Simulation summary

[rev-vdW-DF2] trigonal CrVS2Se2 (space group P3m1): volume = 17.8 Å³ per atom
[WC] monoclinic W2MoCrC4 (space group Cm): volume = 9.9 Å³ per atom